r2SCAN run on HfZrO4 in Pc, Si on Hf's site next to interstitial O, polar orthorhombic phase, Hf and Zr in alternate (001) planes, charge 0 (remark: such values missed their lab check) finished: initial-state O 1s binding-energy shift from the perfect crystal (one atom 3.8 Å from the defect's centre, the higher in value of 2 sorts there) = -0.02 eV, initial-state O 1s binding-energy shift from the perfect crystal (one atom 4.5 Å from the defect's centre) = -0.28 eV